First-principles data

At the r2SCAN shifted to the HSE06 gap level, monoclinic TaRbO3 (space group C2/m, no. 12) shows an onset of direct absorption at 1 per μm of 5.33 eV, a calculated onset above band gap of 0.17 eV, an onset of direct absorption at 10 per μm of 5.52 eV, a direct absorption at 589 nm of 0.00 per μm and an efficiency of an ideal solar cell 0.5 μm thick by direct absorption of 0.0 %.
According to r2SCAN+rVV10 shifted to the HSE06 gap, C8H8Cl2N4Pd (space group P-1) has an onset of direct absorption at 1 per μm of 3.86 eV, a calculated onset above band gap of 0.22 eV, an onset of direct absorption at 10 per μm of 4.25 eV, a direct absorption at 589 nm of 0.00 per μm and an efficiency of an ideal solar cell 0.5 μm thick by direct absorption of 0.2 %.
At the r2SCAN shifted to the HSE06 gap level, glaserite-type MoTl2O4 shows an onset of direct absorption at 1 per μm of 4.25 eV, a calculated onset above band gap of 0.18 eV, an onset of direct absorption at 10 per μm of 4.25 eV, a direct absorption at 589 nm of 0.00 per μm and an efficiency of an ideal solar cell 0.5 μm thick by direct absorption of 0.0 %.
At the r2SCAN shifted to the HSE06 gap level, KAc(SO4)2 (space group P-1) shows an onset of direct absorption at 1 per μm of 8.34 eV, a calculated onset above band gap of 0.46 eV, an onset of direct absorption at 10 per μm of 8.58 eV, a direct absorption at 589 nm of 0.00 per μm and an efficiency of an ideal solar cell 0.5 μm thick by direct absorption of 0.0 %.
According to r2SCAN+rVV10 shifted to the HSE06 gap, CsNaSeCl6 (space group P312) has an onset of direct absorption at 1 per μm of 4.04 eV, a calculated onset above band gap of 0.11 eV, an onset of direct absorption at 10 per μm of 4.04 eV, a direct absorption at 589 nm of 0.00 per μm and an efficiency of an ideal solar cell 0.5 μm thick by direct absorption of 0.0 %.
According to r2SCAN shifted to the HSE06 gap, ordered Hf0.5Zr0.5O2 (space group Cmmm, no. 65) has an onset of direct absorption at 1 per μm of 5.95 eV, a calculated onset above band gap of 0.65 eV, an onset of direct absorption at 10 per μm of 6.30 eV, a direct absorption at 589 nm of 0.00 per μm and an efficiency of an ideal solar cell 0.5 μm thick by direct absorption of 0.0 %.
At the r2SCAN shifted to the HSE06 gap level, PbTeF6 (space group P2_1/c, no. 14) shows an onset of direct absorption at 1 per μm of 6.17 eV, a calculated onset above band gap of 0.12 eV, an onset of direct absorption at 10 per μm of 6.46 eV, a direct absorption at 589 nm of 0.00 per μm and an efficiency of an ideal solar cell 0.5 μm thick by direct absorption of 0.0 %.
At the r2SCAN+rVV10 shifted to the HSE06 gap level, CsTlHgBr4 (space group P21/m) shows an onset of direct absorption at 1 per μm of 3.53 eV, a calculated onset above band gap of 0.15 eV, an onset of direct absorption at 10 per μm of 3.79 eV, a direct absorption at 589 nm of 0.00 per μm and an efficiency of an ideal solar cell 0.5 μm thick by direct absorption of 1.1 %.
At the r2SCAN+rVV10 shifted to the HSE06 gap level, Hg(PF6)Cl (space group C2) shows an onset of direct absorption at 1 per μm of 3.93 eV, a calculated onset above band gap of 0.28 eV, an onset of direct absorption at 10 per μm of 4.57 eV, a direct absorption at 589 nm of 0.00 per μm and an efficiency of an ideal solar cell 0.5 μm thick by direct absorption of 0.1 %.
At the r2SCAN+rVV10 shifted to the HSE06 gap level, NaPaCl5 (space group C2/c) shows an onset of direct absorption at 1 per μm of 4.70 eV, a calculated onset above band gap of 1.39 eV, an onset of direct absorption at 10 per μm of 6.65 eV, a direct absorption at 589 nm of 0.00 per μm and an efficiency of an ideal solar cell 0.5 μm thick by direct absorption of 0.2 %.
At the r2SCAN+rVV10 shifted to the HSE06 gap level, NpBrClF (space group R3m, no. 160) shows an onset of direct absorption at 1 per μm of 3.54 eV, a calculated onset above band gap of 0.07 eV, an onset of direct absorption at 10 per μm of 3.58 eV, a direct absorption at 589 nm of 0.00 per μm and an efficiency of an ideal solar cell 0.5 μm thick by direct absorption of 1.1 %.
At the r2SCAN shifted to the HSE06 gap + spin-orbit coupling level, BiSrKCl6 (space group P-31c, no. 163) shows an onset of direct absorption at 1 per μm of 4.09 eV, a calculated onset above band gap of 0.00 eV, an onset of direct absorption at 10 per μm of 4.09 eV, a direct absorption at 589 nm of 0.00 per μm and an efficiency of an ideal solar cell 0.5 μm thick by direct absorption of 0.0 %.
At the r2SCAN shifted to the HSE06 gap level, FrTl2F7 (space group Cmmm) shows an onset of direct absorption at 1 per μm of 4.41 eV, a calculated onset above band gap of 0.64 eV, an onset of direct absorption at 10 per μm of 5.00 eV, a direct absorption at 589 nm of 0.00 per μm and an efficiency of an ideal solar cell 0.5 μm thick by direct absorption of 0.0 %.
At the r2SCAN+rVV10 shifted to the HSE06 gap level, C2H8B2F6LiNO (space group Cmcm, no. 63) shows an onset of direct absorption at 1 per μm of 9.33 eV, a calculated onset above band gap of 0.31 eV, an onset of direct absorption at 10 per μm of 10.37 eV, a direct absorption at 589 nm of 0.00 per μm and an efficiency of an ideal solar cell 0.5 μm thick by direct absorption of 0.0 %.
At the r2SCAN shifted to the HSE06 gap level, CuTlAsO4 (space group C2/c, no. 15) shows an onset of direct absorption at 1 per μm of 3.46 eV, a calculated onset above band gap of 0.08 eV, an onset of direct absorption at 10 per μm of 3.58 eV, a direct absorption at 589 nm of 0.00 per μm and an efficiency of an ideal solar cell 0.5 μm thick by direct absorption of 1.4 %.
At the r2SCAN+rVV10 shifted to the HSE06 gap level, ZrCaLi2Cl8 (space group P-1, no. 2) shows an onset of direct absorption at 1 per μm of 4.60 eV, a calculated onset above band gap of 0.20 eV, an onset of direct absorption at 10 per μm of 5.00 eV, a direct absorption at 589 nm of 0.00 per μm and an efficiency of an ideal solar cell 0.5 μm thick by direct absorption of 0.0 %.
At the r2SCAN shifted to the HSE06 gap level, LiYC2N4 (space group Pbcn, no. 60) shows an onset of direct absorption at 1 per μm of 5.05 eV, a calculated onset above band gap of 0.19 eV, an onset of direct absorption at 10 per μm of 5.28 eV, a direct absorption at 589 nm of 0.00 per μm and an efficiency of an ideal solar cell 0.5 μm thick by direct absorption of 0.0 %.
At the r2SCAN shifted to the HSE06 gap level, K2CsBO3 (space group Pmmn, no. 59) shows an onset of direct absorption at 1 per μm of 5.39 eV, a calculated onset above band gap of 0.94 eV, an onset of direct absorption at 10 per μm of 6.13 eV, a direct absorption at 589 nm of 0.00 per μm and an efficiency of an ideal solar cell 0.5 μm thick by direct absorption of 0.0 %.
According to r2SCAN+rVV10 shifted to the HSE06 gap, C12H17BO4S (space group P-1, no. 2) has an onset of direct absorption at 1 per μm of 4.45 eV, a calculated onset above band gap of 0.02 eV, an onset of direct absorption at 10 per μm of 4.45 eV, a direct absorption at 589 nm of 0.00 per μm and an efficiency of an ideal solar cell 0.5 μm thick by direct absorption of 0.0 %.
According to r2SCAN+rVV10 shifted to the HSE06 gap, K2Na3GaBr6 (space group C2/m) has an onset of direct absorption at 1 per μm of 4.29 eV, a calculated onset above band gap of 0.07 eV, an onset of direct absorption at 10 per μm of 4.66 eV, a direct absorption at 589 nm of 0.00 per μm and an efficiency of an ideal solar cell 0.5 μm thick by direct absorption of 0.0 %.
At the r2SCAN+U shifted to the HSE06 gap level, GeVF5 (space group C2/c, no. 15) shows an onset of direct absorption at 1 per μm of 3.55 eV, a calculated onset above band gap of 0.47 eV, an onset of direct absorption at 10 per μm of 6.48 eV, a direct absorption at 589 nm of 0.00 per μm and an efficiency of an ideal solar cell 0.5 μm thick by direct absorption of 1.5 %.
According to r2SCAN+rVV10 shifted to the HSE06 gap, AlBaBrCl4 (space group C2/m, no. 12) has an onset of direct absorption at 1 per μm of 5.69 eV, a calculated onset above band gap of 0.32 eV, an onset of direct absorption at 10 per μm of 6.16 eV, a direct absorption at 589 nm of 0.00 per μm and an efficiency of an ideal solar cell 0.5 μm thick by direct absorption of 0.0 %.
According to r2SCAN shifted to the HSE06 gap, PbSbO2Br (space group Cmcm, no. 63) has an onset of direct absorption at 1 per μm of 2.99 eV, a calculated onset above band gap of 0.16 eV, an onset of direct absorption at 10 per μm of 4.28 eV, a direct absorption at 589 nm of 0.00 per μm and an efficiency of an ideal solar cell 0.5 μm thick by direct absorption of 4.6 %.
At the r2SCAN shifted to the HSE06 gap level, RbAsSeO6 (space group P312, no. 149) shows an onset of direct absorption at 1 per μm of 5.19 eV, a calculated onset above band gap of 0.39 eV, an onset of direct absorption at 10 per μm of 5.58 eV, a direct absorption at 589 nm of 0.00 per μm and an efficiency of an ideal solar cell 0.5 μm thick by direct absorption of 0.0 %.